formula & symmetry & functional & mean atomic volume [Å³/atom] \\
\hline
Ag3Al5 & P4mm & MS-B86bl & 16.4 \\